Computed values

[HSE06] AlNaFr2F6 (#166): calculated smallest direct band-gap energy E_g,dir = 8.49 eV, calculated E_gap with SO coupling = 7.89 eV, calculated SOC-corrected minimum direct gap = 7.89 eV
[r2SCAN] CaMg2Ni9 (R-3m): magnetic polarization J = 0.29 T, DOS spin polarization at E_F = -50 %
[r²SCAN+rVV10] Cu2TlRb2Cl6 (#2): NN Cu–Cl separation = 2.17 angstrom, NN Tl–Cl separation = 3.02 angstrom, NN Rb–Cl separation = 3.19 angstrom
[r2SCAN] CoZr2 (#71): ε″ (interband, 0.5 eV) = 58, ε″ (interband, 0.75 eV) = 46, ε″ (interband, 1 eV) = 40, ε″ (interband, 1.25 eV) = 33, ε″ (interband, 1.5 eV) = 30, ε″ (interband, 2 eV) = 26
[r2SCAN] Ni3Yb2B6 (#65): ρλ along the worst axis = 28.7 ×10⁻¹⁶ Ω m²
[r2SCAN] Zn2MgSeO6 (#15): NN Se–O separation = 1.77 angstrom, NN Zn–O separation = 1.91 angstrom, NN Mg–O separation = 2.02 angstrom
[HSE06] MnFeCrO4 (P4122): calculated E_gap = 2.68 eV
[r²SCAN+U+rVV10] NaPb2MnCl8 (P2/m): principal EFG component V_zz at the Na site = 0.52 ×10²¹ V/m², electric field gradient asymmetry η at the sodium nucleus = 0.04, Na NQCC (absolute value) = 1.31 MHz, highest Na NQR frequency = 0.655 MHz, principal EFG component V_zz at the Pb site = -3.20 ×10²¹ V/m², electric field gradient asymmetry η at the lead nucleus = 0.83